DFT results

| crystal | system | method | remark | E_seg relative to a bulk NiSi2 interstitial site (negative = bound) [eV] |
|---|---|---|---|---|
| interstitial B at the metastable form of the coincidence interface of Si-terminated NiSi2(111) with N-terminated TiN(111) | most stable interstitial site, one solute atom per 0.88 nm², matched at 7:12 surface cells, rotated by 10.9°, TiN strained by -2.8% and -2.8% | r2SCAN meta-GGA | not checked against measurements; an idealized interface, with no sites tried inside the TiN; the clean interface may be only metastable | -3.64 |
| interstitial C at the Σ3 (111)[1-10] symmetric tilt grain boundary in fluorite NiSi2 | most favorable interstitial site, 1 solute per 0.88 nm² of boundary | r2SCAN meta-GGA | not checked against measurements | -1.35 |